Calculated properties

U₂O₂Se (P-3m1, #164) | r2SCAN | calculated density: 10.35 g/cm3 | decomposition energy ΔE_d (compound minus competing phases): -90 meV/atom | cohesive energy: 6.71 eV/atom | N(E_F): 0.04 per eV per atom
zinc-blende MnSe | PBE | calculated density: 4.55 g/cm3 | decomposition energy ΔE_d (compound minus competing phases): -50 meV/atom | cohesive energy: 3.70 eV/atom; vs observed: MnSe (cubic, Fm-3m): density = 5.35 g/cm³; MnSe (α, Fm-3m): cohesive energy = 697.9 kJ/mol (0 K, mass spectrometry)